Computed values

Within PBEsol + Boltzmann transport, bcc W(100) with a single Al adatom per supercell (surface area per cell: 161 Å²) (remark: the same calculation in r2SCAN missed its lab check; the bare face reconstructs in this cell) is found to have a 1 − p, with p the Fuchs specularity parameter (0 for specular reflection) of 0.667, a surface-scattering contribution to the resistivity–thickness product per surface, thick-film limit of 11.54 μΩ cm nm, a σ_d (diffuse scattering, per defect) of 30.2 Å² and an added resistivity × thickness versus the clean surface, scaled to one defect per nm² of 5.23 μΩ cm nm. the (112) slab of tetragonal MoSi2 with one As atom substituted at the Mo site 1.1 Å below its Si-terminated surface (structural relaxation displaces arsenic from the site) was studied in r2SCAN+rVV10 on rescaled rev-vdW-DF2 geometries (remark: the same calculation in rev-vdW-DF2 missed its lab check on pure metals; metastable, as the impurity lies lower away from the site), where its As-on-Mo defect formation energy E_f (chemical potentials: gas-phase AsH3 − 3/2 H2 for As, elemental solid for Mo) equals 1.91 eV and its seg. energy (ref. like site at depth 5.0 Å, negative favors this site) equals -2.98 eV.